ordered Ba₀.₅Sr₀.₅Al₀.₅Ga₁.₅O₄ (P3) by HSE06 (remark: doubtful: it includes the strain energy of another functional's geometry) → energy of mixing from BaSrAl4O8 and BaSrGa4O8 in the P-31m structure 1.137 meV/atom